Calculated properties

We ran DFT-LDA on NaClF2 (P63/mmc) and found that its volume is 15.5 Å³/atom.
We ran SevenNet-l3i5 (machine-learned potential) on monoclinic HfLu2O5 (C2/c) and found that its volume is 13.7 Å³/atom.
We ran HSE06 hybrid DFT on tetragonal ZnNbTiHf (P4mm) and found that its volume is 18.0 Å³/atom.
We ran r2SCAN meta-GGA on Ga2AlB2As5 (R3m) and found that its volume is 19.1 Å³/atom.